First-principles data

With HSE06 hybrid DFT, we obtain for trigonal Al₂MoO₆ (space group No. 162) a density of 4.930 g/cm3, a mean nearest-neighbor separation of 1.895 Å, a unit-cell parameter a of 4.744 Å, a cell parameter along the c axis of 4.249 Å and an average distance from the Mo site to its 6 nearest neighbors of 1.910 Å.
With DFT (PBEsol), we obtain for Ti5W3CN3 (space group Imm2) (at 4 GPa) a calculated band gap of 0.00 eV.
With r2SCAN meta-GGA, we obtain for hexagonal AgAuIn₄ (space group No. 187) a cell volume per atom of 22.9 Å3/atom.
Calculations on cubic MnAl (space group No. 221) with LAK yield a density of states N(E) averaged over approximately E_F ± 0.2 eV of 0.467 states/eV per atom, a mean carrier speed at the Fermi energy of 5.729 10⁵ m/s, a spin polarization around the Fermi energy of -49.85 % and a maximum site-projected spin moment of 3.497 μ_B. In experiments on MnAl (τ, P4/mmm), the ordered moment is 1.94 μB (for Mn).
With DFT (PBEsol), we obtain for ZrNbFe3Co (space group R3m) a magnetic moment per atom of 0.00 μB/atom.
With SevenNet-0 (machine-learned potential), we obtain for trigonal Gd₂Pd₆In (space group No. 164) a cell volume per atom of 19.7 Å3/atom.
With MVS, we obtain for monoclinic Ag₂ZnSiSe₂Te₂ (space group No. 5) (cell parameters taken from Ag₂CdSiSe₂Te₂) a calculated band gap of 1.16 eV.
Calculations on orthorhombic Zn₃GeS₄ (space group No. 25) with DFT (PBEsol) (remark: without LO-TO splitting) yield a highest-frequency Γ mode without LO–TO splitting of 318 cm^-1.
Calculations on orthorhombic Fe₇Ni (space group No. 47) with HSE06 hybrid DFT yield a polycrystalline longitudinal elastic wave velocity v_l of 5.309 km/s, an aggregate shear-wave velocity V_S of 2.691 km/s and a θ_D from elastic constants of 389.9 K.
With MACE-MPA-0 (machine-learned potential), we obtain for tetragonal NbMo₈ (space group No. 139) (ε_biax = +1% in the (001) plane) a strain energy per atom of 5.711 meV per atom and an average in-plane stress (tensile positive) of 5.636 GPa.
With r2SCAN meta-GGA, we obtain for CaInSn (space group P63/mmc) (at 1 GPa) a calculated band gap of 0.00 eV.
Calculations on triclinic Sr₂Te₃ (space group No. 2) with DFT (PBEsol) yield a cell volume per atom of 35.9 Å3/atom.
With HSE06 hybrid DFT, we obtain for rhombohedral ScNi₂TaO₆ (space group No. 146) a calculated minimum vertical band gap of 4.803 eV, an arithmetic mean of the Voigt and Reuss shear moduli of 86.54 GPa, a VRH Young's modulus of 225.6 GPa, a c11 of 310.3 GPa, a c12 of 142.2 GPa and a c13 of 132.8 GPa.
Calculations on monoclinic ordered Ga₀.₅Al₀.₅N (space group No. 8) with DFT (PBEsol) yield a cell volume per atom of 10.9 Å3/atom.
With non-SCC DFTB (tight binding), we obtain for alpha-quartz SiO2 (space group P3221) (+1.5% shear strain between [0001] and [11-20]) a strain energy per atom of 0.407 meV per atom and a shearing stress of 0.706 GPa.
With DFT (PBEsol), we obtain for monoclinic PbSnCdSe₃ (space group No. 11) a hole eff. mass (directional harmonic avg.) of 0.414 m0.
Calculations on rhombohedral Ag₂MnTeO₆ (space group No. 146) with mBEEF yield a maximum site-projected spin moment of 2.822 μ_B and a median optical transition energy of 4.799 eV.
Calculations on tetragonal Ag₂NiSn (space group No. 129) with r2SCAN meta-GGA yield an E_form of 0.03 eV/atom.
Calculations on ZrTi3Bi2P2 (space group P3m1) with r2SCAN meta-GGA yield a density of 7.566 g/cm3, a mean nearest-neighbor separation of 2.589 Å, a unit-cell parameter a of 3.728 Å, a cell parameter along the c axis of 13.03 Å and an average distance from the Zr site to its 3 nearest neighbors of 2.577 Å.
With SevenNet-0 (machine-learned potential), we obtain for tetragonal MnNi₅Ga₄ (space group No. 123) (under an applied pressure of 10 GPa) (remark: doubtful: it relaxed to a cell whose proportions differ from the given one's by over 8%) a cell volume per atom of 11.8 Å3/atom.
Calculations on MoCo3B2 (space group P6/mmm) (on the lattice of NbCo3B2) with vdW-DF2 (remark: doubtful) yield a density of states N(E) averaged over approximately E_F ± 0.2 eV of 0.893 states/eV per atom.
With SevenNet-0 (machine-learned potential), we obtain for Nb2WTiO8 (space group Cmmm) a cell volume per atom of 12.0 Å3/atom.
Calculations on trigonal Cs₂UI₆ (space group No. 164) with r2SCAN meta-GGA yield an E_form of -1.64 eV/atom.
Calculations on In2CO (space group R-3m) (+1.6% biaxial strain in the (0001) plane) with DFT (PBEsol) yield a cell volume per atom of 15.0 Å3/atom.